r²SCAN predicts that RuSbS (space group P2$_1$/c, monoclinic) has an average of the 3 shortest interatomic distances from the Ru site of 2.357 Å.